Q: What does r²SCAN give for In3TiSn2O6 (space group C2/m) (C2/m order with 67% unlike pairs)?
A: The mean density of states in a window of roughly ±0.4 eV centred on E_F is 0.164 states/eV per atom and the highest spin moment of any atom is 0.635 μ_B.

Q: What does GGA-PBEsol give for orthorhombic Co₅Fe₃ (space group Pmmm)?
A: The net magnetic moment μ is 2.07 Bohr magnetons per atom.

Task: estimate the HSE result for trigonal InGa₄AlN₆ (space group P3) (-1% [0001] uniaxial strain).
Answer: theoretical min. direct gap 3.052 eV and median energy of optical transitions 8.972 eV

Q: What does GGA-PBEsol give for orthorhombic AgPS₃ (space group Immm) (remark: doubtful: it relaxed to a cell whose proportions differ from the given one's by over 8%)?
A: The electron effective mass is 0.52 mₑ.

Q: What does GGA-PBEsol give for Co5NiO8 (space group F-43m) (remark: doubtful: the cell isn't fully relaxed)?
A: The formation energy from the elements is -1.09 eV per atom.

Q: What does HSE give for rhombohedral Fe₂Co₂Al (space group R3̄m)?
A: The mean density of states in a window of roughly ±0.2 eV centred on E_F is 0.264 states/eV per atom, the spin polarization around the Fermi energy is -17.37 % and the highest spin moment of any atom is 3.035 μ_B.

Q: What does TM give for tetragonal MgCdSc₃Ag (space group I4/mmm) ((110)-plane biaxial strain: +2%)?
A: The theoretical band-gap energy is 0.00 eV.

Q: What does r²SCAN give for trigonal GeSi₅ (space group P3̄m1)?
A: The a-axis lattice constant is 3.873 Å, the unit cell dimension c is 18.95 Å, the calculated density is 2.873 g/cm³, the average nearest-neighbor distance ⟨d_NN⟩ is 2.364 Å, the shortest center-to-vertex distance in the Si coordination polyhedron is 2.355 Å and the d_max from Si to its first coordination shell is 2.396 Å.

Q: What does LDA give for TaCo2Al3 (space group P4/mmm)?
A: The mean density of states in a window of roughly ±0.2 eV centred on E_F is 0.519 states/eV per atom.

Task: estimate the r²SCAN result for monoclinic Sr₄Ni₃PdIn₄ (space group Pm) ((010)-plane biaxial strain: +2%).
Answer: mean density of states in a window of roughly ±0.4 eV centred on E_F 0.595 states/eV per atom and ⟨σ_∥⟩ (tension positive) 1.227 GPa

Task: estimate the RPA@r²SCAN result for tetragonal CO₂ (space group P4₂/mnm) (initialized in the P42/mnm phase).
Answer: formation energy from the elements -1.38 eV per atom

Task: estimate the PET-OMAD-S (machine-learned potential) result for tetragonal Pb₂ZrO₂Se₂ (space group I4/mmm).
Answer: volume 20.0 Å³/atom